Simulation summary

Li₄Ba₂Ca₂SbAs₃ (space group Cm, monoclinic) / r2SCAN meta-GGA / volume: 24.7 Å³/atom
Ta₃N (space group P-6m2, hexagonal) / HSE06 hybrid DFT / volume: 14.7 Å³/atom
TaN (space group P-62m), at 2 GPa / HISS / density of states within about 0.2 eV of the Fermi level: 0.059 states/eV per atom
BeZnSi₂As₄ (space group I-42m, tetragonal) / r2SCAN meta-GGA / hole mass (harmonic mean over directions): 0.213 m_e
GaAlN₂ (space group P3m1, trigonal), (10-10)-plane biaxial strain: -1.2% / WC / theoretical band gap: 3.02 eV
Al₃BP₃As (space group Pmm2, orthorhombic), (001)-plane biaxial strain: +0.5% / DFT (PBEsol) (remark: without LO-TO splitting) / top optical phonon: 636 cm-1
ScGaIn₂S₆ (space group Pm, monoclinic) / v2-sregTM (remark: doubtful) / hole mass (harmonic mean over directions): 0.856 m_e
InTeS (space group Cmcm), at 3 GPa / DFT (PBEsol) (remark: doubtful: the k-mesh, or the interpolation on it, may be too coarse) / lowest optical phonon at the zone centre (negative if imaginary): -58.97 cm⁻¹
Ta3MoC4 (space group Pmmm) / PBEsol+DMFT / theoretical band gap: 0.00 eV
Rb4H4TeSSe2 (space group Cm) / DFT (PBEsol) / transverse speed of sound in a polycrystal: 1.183 km/s / elastic Debye temperature: 128.9 K
ScCdAg2 (space group P4mm) / SevenNet-0 (machine-learned potential) (remark: doubtful: it relaxed to a cell whose proportions differ from the given one's by over 8%) / lowest optical phonon at the zone centre (negative if imaginary): 86.33 cm⁻¹
Ag₂TlBiCl₆ (space group R3, rhombohedral), +3% biaxial strain in (0001), no Poisson relaxation / vdW-DF3-opt1 / energy relative to the unstrained cell: 9.534 meV/atom / mean in-plane stress, positive in tension: 1.805 GPa